First-principles data

elemental silicon, rhenium interstitial, charge -1, spin 1, about Td symmetry, nucleus: Re with 10 Si at 2.46 to 2.71 Å, part of the defect and with the most spin / HSE06 (remark: sensitive to the k-mesh) / Voronoi spin population of the atom 0.596 electrons / local s-channel spin population (PAW-sphere projection) 0.008 electrons / integrated p spin density inside the atomic PAW sphere 0.005 electrons / integrated d spin density inside the atomic PAW sphere 0.570 electrons
4H-carborundum (P6$_{3}$mc), silicon-site vacancy, 4H polytype, charge -3, spin 1/2, on the quasi-cubic site of Si, about Cs symmetry, nucleus: C with 4 Si at 1.87 to 1.91 Å, 3.15 Å from the atom with the most spin / r2SCAN on HSE06 geometries / Voronoi spin population of the atom 0.019 electrons
β-trisilicon tetranitride, carbon incorporated on the nitrogen sublattice next to the hydrogen interstitial, charge -1, spin 1/2, on the N site with 3 Si at a mean 1.74 Å, about Cs symmetry, nucleus: Si with 4 N at 1.71 to 1.73 Å, 3.11 Å from the atom with the most spin, mean of 2 alike / DD-PBE0 on HSE06 geometries (remark: this charge is never the stable one) / Voronoi spin population of the atom 0.023 electrons
baddeleyite-type hafnium(IV) oxide, carbon incorporated on the oxygen sublattice next to the fluorine interstitial, charge 0, spin 1/2, on the O site with 3 Hf at a mean 2.08 Å, about C1 symmetry, nucleus: Hf with 7 O at 2.04 to 2.22 Å, 3.29 Å from the atom with the most spin / r2SCAN on HSE06 geometries (remark: a lower, rearranged state exists) / Voronoi spin population of the atom 0.013 electrons
cubic diamond (carbon), single vacancy next to the hydrogen interstitial, charge -1, spin 1, about C3v symmetry, nucleus: C with 4 C at 1.53 to 1.54 Å, 2.43 Å from the atom with the most spin, mean of 3 alike / r2SCAN on HSE06 geometries / Voronoi spin population of the atom 0.029 electrons
germanium, germanium self-interstitial, at the measured lattice, charge +1, spin 1/2, about Cs symmetry, nucleus: Ge with 4 Ge at 2.44 to 2.46 Å, 3.39 Å from the atom with the most spin, mean of 2 alike / HSE06 (remark: this charge is never the stable one) / Voronoi spin population of the atom 0.016 electrons / local s-channel spin population (PAW-sphere projection) 0.003 electrons / integrated d spin density inside the atomic PAW sphere 0.003 electrons
zinc-blende GaAs (F-43m), vacancy of Ga next to interstitial H, charge -1, spin 1/2, about Cs symmetry, nucleus: As with 4 Ga at 2.45 to 2.47 Å, 4.14 Å from the atom with the most spin, mean of 2 alike / PBEsol on HSE06 geometries (remark: probably depends on the cell's size) / Voronoi spin population of the atom 0.024 electrons
zinc-blende SiGe (F-43m), germanium self-interstitial, an ordered alloy, charge +1, spin 1/2, about Cs symmetry, nucleus: Ge with 3 Si at 2.39 to 2.42 Å and 1 Ge at 2.48 Å, 3.19 Å from the atom with the most spin / HSE06 (remark: this charge is never the stable one) / Voronoi spin population of the atom 0.029 electrons / local s-channel spin population (PAW-sphere projection) 0.005 electrons / integrated p spin density inside the atomic PAW sphere 0.009 electrons / integrated d spin density inside the atomic PAW sphere 0.002 electrons